crystal, space group, theory, mean atomic volume [Å³ per atom]
orthorhombic ordered Ba0.5Ca0.5Zn, Amm2, DFT (r2SCAN), 31
tetragonal Na4IrO5, I4, DFT (r2SCAN), 12